First-principles data

NaAlMo2O8 (C2/c)
functional: r2SCAN meta-GGA
volumetric mass density: 3.66 g/cm^3
formation energy ΔE_cp relative to the most competing phases: -2 meV atom⁻¹
cohesive energy: 5.63 eV atom⁻¹
experiment: density 3.638 g/cm³ (monoclinic, theoretical density from crystal structure)

ThBiPo (P4/nmm)
functional: r²SCAN+rVV10
volumetric mass density: 11.07 g/cm^3
formation energy ΔE_cp relative to the most competing phases: 160 meV atom⁻¹
cohesive energy: 4.52 eV atom⁻¹
density of states at the Fermi level: 0.31 per eV per atom

Li-Ho-In compound LiHoIn2 (#63)
functional: r2SCAN meta-GGA
volumetric mass density: 7.33 g/cm^3
formation energy ΔE_cp relative to the most competing phases: -7 meV atom⁻¹
density of states at the Fermi level: 0.34 per eV per atom

Y-Mg-Cd-Pb compound Y2MgCdPb2 (#71)
functional: r2SCAN meta-GGA
volumetric mass density: 7.65 g/cm^3
formation energy ΔE_cp relative to the most competing phases: -12 meV atom⁻¹
density of states at the Fermi level: 0.27 per eV per atom